## Ni12AlSi3 [P4/mmm, #123]
HSE06 results
D(E) averaged from about 0.4 eV below to about 0.4 eV above EF: 0.537 states/eV per atom

## Cr3NbHf2N6 [P3m1, #156], at p = 5 GPa
r2SCAN results
D(E) averaged from about 0.4 eV below to about 0.4 eV above EF: 0.234 states/eV per atom
spin polarisation near the Fermi level: -21.55 %
maximum local spin moment: 2.486 μB

## Ru2VO6 [P42/mnm, #136]
LDA results
D(E) averaged from about 0.4 eV below to about 0.4 eV above EF: 0.610 states/eV per atom

## Ni8B3C [P422, #89], (110) plane strained biaxially by +1.2%
HISS results
D(E) averaged from about 0.4 eV below to about 0.4 eV above EF: 0.324 states/eV per atom
elastic strain energy: 3.228 meV per atom
mean in-plane stress (negative in compression): 5.094 GPa

## Hf2Ta7C6 [P1, #1]
r2SCAN results
D(E) averaged from about 0.4 eV below to about 0.4 eV above EF: 0.265 states/eV per atom

## Au4In3Sb [P2/c, #13]
LDA results
D(E) averaged from about 0.4 eV below to about 0.4 eV above EF: 0.338 states/eV per atom

## Hf2ZrNi4P4 [I-42m]
r2SCAN results
D(E) averaged from about 0.4 eV below to about 0.4 eV above EF: 0.424 states/eV per atom

## Mn7Pd9 [I4/mmm, #139], (110) plane strained biaxially by +2.4%
r2SCAN results
remark: not the ground state
D(E) averaged from about 0.4 eV below to about 0.4 eV above EF: 0.323 states/eV per atom
spin polarisation near the Fermi level: -19.77 %
maximum local spin moment: 4.159 μB

## Mg4Pd3Cu [Pmmm]
r²SCAN+D3(BJ)+SOC results
D(E) averaged from about 0.4 eV below to about 0.4 eV above EF: 0.339 states/eV per atom

## Nb4Ge4BiSb3 [I4mm, #107]
r2SCAN results
D(E) averaged from about 0.4 eV below to about 0.4 eV above EF: 0.259 states/eV per atom

## Fe7SnAl4 [P-3m1]
HISS results
D(E) averaged from about 0.4 eV below to about 0.4 eV above EF: 0.218 states/eV per atom
spin polarisation near the Fermi level: -25.71 %
maximum local spin moment: 3.024 μB

## Sr2NiO3F [P4/nmm, #129]
PBEsol results
D(E) averaged from about 0.4 eV below to about 0.4 eV above EF: 0.314 states/eV per atom
spin polarisation near the Fermi level: 19.72 %
Voigt–Reuss–Hill shear modulus: 53.61 GPa
modulus of elasticity (Hill average): 139.0 GPa
stiffness matrix element C11: 197.2 GPa
stiffness matrix element C12: 82.41 GPa

## Pd2Ni [I4/mmm, #139], alternating spin-up and spin-down (001) planes
r2SCAN results
D(E) averaged from about 0.4 eV below to about 0.4 eV above EF: 1.020 states/eV per atom
maximum local spin moment: 1.084 μB
total energy minus that of the run with ferromagnetic starting moments: 21.45 meV per Ni atom

## Sr2YScAu4Zn4 [C2/m, #12]
vdW-DF3-opt1 results
D(E) averaged from about 0.4 eV below to about 0.4 eV above EF: 0.682 states/eV per atom

## FeCo2Rh [Pnma]
v2-sregTM results
D(E) averaged from about 0.4 eV below to about 0.4 eV above EF: 1.259 states/eV per atom
spin polarisation near the Fermi level: -26.77 %
maximum local spin moment: 2.691 μB

## Pb3GeSn2 [P3m1, #156]
mBEEF results
D(E) averaged from about 0.4 eV below to about 0.4 eV above EF: 0.259 states/eV per atom